{"formula": "defect chalcopyrite CdIn2Te4", "sg": "I-4", "case": "neutral indium-on-cadmium antisite defect, 35-atom supercell, referenced to the pure elements", "xc": "DFT-PBEsol", "remark": "doubtful", "energy of formation [eV]": 0.66}
{"formula": "Ga2SeS", "case": "neutral gallium-on-selenium antisite defect in a sheet, 32-atom supercell, referenced to the pure elements", "xc": "DFT (LDA)", "remark": "doubtful: it includes the strain energy of another functional's geometry", "energy of formation [eV]": 3.12}
{"formula": "Bi2O2Te", "sg": "I4/mmm", "case": "neutral tellurium interstitial, 25-atom supercell, referenced to the pure elements", "xc": "MACE-MPA-0 (machine-learned potential)", "energy of formation [eV]": 3.08}
{"formula": "Sn2Si4C3Ge3", "sg": "P3m1", "case": "neutral tin vacancy (4-fold site), 36-atom supercell, referenced to the pure elements", "xc": "SCAN", "remark": "doubtful: it includes the strain energy of another functional's geometry", "energy of formation [eV]": 4.46}
{"formula": "RuPtCu2Al8", "sg": "C222", "case": "neutral aluminum vacancy (next to 11 Al, 2 Cu and 2 Pt), 36-atom supercell, referenced to the pure elements", "xc": "DFT-PBE", "remark": "doubtful: it includes the strain energy of another functional's geometry", "energy of formation [eV]": 1.15}
{"formula": "WMoGeSi3", "sg": "P4mm", "case": "neutral Ge-on-Mo antisite, 24-atom cell, from the pure elements", "xc": "DFT-PBEsol", "energy of formation [eV]": 5.50}
{"formula": "AgI", "sg": "I-4m2", "case": "neutral Ag vacancy, under +3% of biaxial strain in the (001) plane, 32-atom cell, Ag-rich", "xc": "DFT-PBE", "energy of formation [eV]": 0.65}
{"formula": "FePtSi4", "sg": "R-3m", "case": "neutral Si interstitial, 24-atom cell, from the pure elements", "xc": "PET-MAD-S 1.6 (machine-learned potential)", "energy of formation [eV]": 2.32}